r²SCAN+SOC gives tetragonal Nb6MoZn [I4/mmm, No. 139] a density of states within about 0.2 eV of the Fermi energy of 1.056 states/eV per atom.
DFT-PBEsol predicts that YNi3ZnAl [P2/m] has a density of states within about 0.2 eV of the Fermi energy of 0.687 states/eV per atom, a modulus of rigidity (Hill average) of 64.92 GPa, an E_Hill of 168.1 GPa, a directionally averaged bare plasma frequency of 4.739 eV, a (ρλ)_avg over directions of 10.82 10⁻¹⁶ Ω m² and a polycrystalline Poisson's ratio ν (Hill average) of 0.294.
DFT-PBEsol gives Ba2Y2LiAg3 [I4mm] (-1% uniaxial strain along [001]) a density of states within about 0.2 eV of the Fermi energy of 0.880 states/eV per atom, an energy relative to the unstrained structure of 0.356 meV atom⁻¹ and an axial stress under uniaxial loading (tensile positive) of -0.415 GPa.
WC gives ZrTaNb2N4 [Pmm2] a density of states within about 0.2 eV of the Fermi energy of 0.354 states/eV per atom.
rVV10 gives tetragonal NbMo5Ir2 [P-4m2, No. 115] a density of states within about 0.2 eV of the Fermi energy of 1.161 states/eV per atom.
WC gives orthorhombic CaYGe2 [Amm2, No. 38] a density of states within about 0.2 eV of the Fermi energy of 0.571 states/eV per atom and an average Fermi velocity of 3.635 10⁵ m/s.
DFT-HSE06 predicts that tetragonal molybdenum monoboride has a density of states within about 0.2 eV of the Fermi energy of 0.260 states/eV per atom.
SCAN gives trigonal HfSnS2Te2 [P3m1, No. 156] (+2% uniaxial strain along [11-20]) a density of states within about 0.2 eV of the Fermi energy of 0.187 states/eV per atom.
r²SCAN+D3(BJ)-ATM predicts that niobium gallium carbide MAX phase (+2.4% biaxial strain in the (10-10) plane) has a density of states within about 0.2 eV of the Fermi energy of 0.428 states/eV per atom, an energy relative to the unstrained structure of 17.77 meV atom⁻¹ and a mean in-plane stress σ∥ (positive = tensile) of 8.062 GPa.
DFT-PBEsol predicts that tetragonal Mg2HfZrPt4 [P4/mmm, No. 123] has a density of states within about 0.2 eV of the Fermi energy of 0.497 states/eV per atom.
TASK gives rhombohedral NbSiC2 [R3m, No. 160] a density of states within about 0.2 eV of the Fermi energy of 0.421 states/eV per atom and an average Fermi velocity of 3.528 10⁵ m/s.
HSEsol gives tetragonal Y2SiS [P4/mmm, No. 123] (on the lattice of Y2SiSe) a density of states within about 0.2 eV of the Fermi energy of 0.139 states/eV per atom.